With r2SCAN meta-GGA, we obtain for Yb₃Al₅O₁₂ (Ia3̄d) a splitting between the lowest CB and the next like-spin CB of 0.00 eV, a m*_DOS,h of 24 m0, an effective density of states for holes at T = 300 K of 3e+21 cm⁻³ and a separation of the two highest valence bands in the VBM spin channel of 0.00 eV.